AgZnAlS3 (#8)
functional: PET-OMAD-S (machine-learned potential)
bulk modulus: 72 GPa

AgBSe2 (Cc)
functional: GGA-PBEsol
bulk modulus: 26 GPa

CdTi2Mo (P4/mmm)
functional: GGA-PBEsol
bulk modulus: 130 GPa

Mg4CdTe5 (I-4m2)
functional: GGA-PBEsol
bulk modulus: 37 GPa

NbTa2Ru3 (#65)
functional: GGA-PBEsol
bulk modulus: 250 GPa

TaCu (#129)
functional: EAM (force field)
remark: doubtful: it relaxed to a cell whose proportions differ from the given one's by over 8%
bulk modulus: 112 GPa

In4As3Bi (#38)
functional: r2SCAN meta-GGA
bulk modulus: 50 GPa

SnGe3Se8 (#81)
functional: PET-MAD-S 1.6 (machine-learned potential)
bulk modulus: 19 GPa